HSE gives Ba2LaNbO6 (C2/m) (+1% uniaxial strain along [100]) a longest distance from La to its first shell of neighbours of 2.404 Å and a mean transverse strain of -0.284 %. HSE gives LaAuSe2 (Pnnm) a longest distance from La to its first shell of neighbours of 3.049 Å.